Computed values

When MgCdZnHgTe4 (Pmm2) is calculated with r²SCAN, the calculated smallest direct gap is 1.124 eV.

When CuBSSe (Cc) (at 8 GPa) is calculated with GGA-PBEsol, the mean electron mass is 0.41 m_e.

When Pd4CuGa (C2/m) is calculated with r²SCAN, the density of states within about 0.2 eV of the Fermi level is 0.344 states/eV per atom.

When Fe2Zr2Ta3 (C2/m) ((001) biaxial strain, ε = -1.2%) is calculated with GGA-PBEsol, the volume is 16.8 Å³/atom.

We ran HSE12 on IrRhSrGe2 (I-4m2) ((110) biaxial strain, ε = +1.5%) and found that its calculated band gap is 0.00 eV.

We ran HSE on Sr3Mg2P4 (C2/m) (+2% biaxial strain in the (100) plane, other dimensions held) and found that its calculated band gap is 0.55 eV.

When Co7Rh (Fm-3m) ((001) biaxial strain, ε = +4.5%) is calculated with GGA-PBEsol, the density of states within about 0.2 eV of the Fermi level is 1.252 states/eV per atom, the spin polarisation near the Fermi level is -65.19 %, the largest spin moment on one atom is 1.795 μB, the magnetocrystalline anisotropy (positive for an easy axis) is -0.170 meV/atom, the magnetocrystalline anisotropy per volume (positive for an easy axis) is -2.423 MJ/m³ and the orbital moment of the most magnetic element is 0.069 μB.

When Ga3Co4V (Cmmm) (Cmmm site ordering, fraction of unlike pairs = 42%) is calculated with PET-OMat-S (machine-learned potential), the energy of formation is -0.28 eV/atom.

When kesterite ZnCu2SiS4 is calculated with GGA-PBEsol, the energy of formation is -0.60 eV/atom.

We ran r²SCAN on Zn2NiIr2FeTa2 (P-4m2) (remark: doubtful: it relaxed to a cell whose proportions differ from the given one's by over 8%) and found that its density of states within about 0.2 eV of the Fermi level is 0.508 states/eV per atom.

When Ti5WZn2 (I4/mmm) is calculated with DFT-LDA, the density of states within about 0.2 eV of the Fermi level is 1.325 states/eV per atom.

When ordered Cs0.5Rb0.5H (P4/mmm) ((110) biaxial strain, ε = -1.2%) is calculated with GGA-PBEsol, the strain normal to the (110) plane is 0.616 %.

We ran MS1 on Nb2Ti2CN (P3m1) and found that its volume is 13.3 Å³/atom.

We ran GGA-PBEsol on Cu2Bi2TiO4SeS (Cmcm) (remark: doubtful: the gap is so narrow that the bands may be inverted) and found that its mean electron mass is 1.86 m_e.

When Au5W (P-62m) is calculated with r²SCAN, the reflectance at 589 nm is 50.11 %, the refractive index at 589 nm is 3.676, the extinction coefficient at 589 nm is 2.759 and the extinction coefficient at 193 nm is 2.060.

We ran HSE on NiSn2SrF8 (P2/m) (constrained to the SrCo2NiF8 lattice) and found that its hole mass (harmonic mean over directions) is 1.184 m_e and its largest spin moment on one atom is 1.750 μB.

When SnCoPtMn (F-43m) is calculated with SOGGA11 (remark: without LO-TO splitting), the top optical phonon is 185 cm-1.

When PtPdSi2 (P21/m) (+3.6% biaxial strain in the (010) plane) is calculated with SCAN, the density of states within about 0.2 eV of the Fermi level is 0.268 states/eV per atom.

When Sr3RuO6 (C2/m) is calculated with MACE-MPA-0 (machine-learned potential) (remark: without LO-TO splitting), the top optical phonon is 687 cm-1.

When GaNiCo2 (P4/mmm) (↑↓↑↓ spin order) is calculated with DFT-LDA, the density of states within about 0.4 eV of the Fermi level is 1.605 states/eV per atom, the largest spin moment on one atom is 0.589 μB and the energy relative to the parallel start is 46.29 meV per Co atom.

When Ni5Mn4 (I4/mmm) is calculated with WC (remark: not the ground state), the net moment is 1.84 μB/atom.

When AlPbMn2 (P4/mmm) is calculated with MACE-MPA-0 (machine-learned potential) (remark: doubtful: it relaxed to a cell whose proportions differ from the given one's by over 8%), the energy of formation is 0.19 eV/atom.

We ran HSE06+D3 on C22H17N (C2) and found that its lattice constant a is 11.13 Å, its lattice constant b is 11.66 Å, its lattice constant c is 5.903 Å, its density is 1.282 g/cm³, its mean distance to the nearest neighbour is 1.128 Å and its β of the conventional cell is 92.83 °.

We ran HSE on Bi2Fr9Sb (Immm) and found that its longest distance from Fr to its first shell of neighbours is 4.926 Å.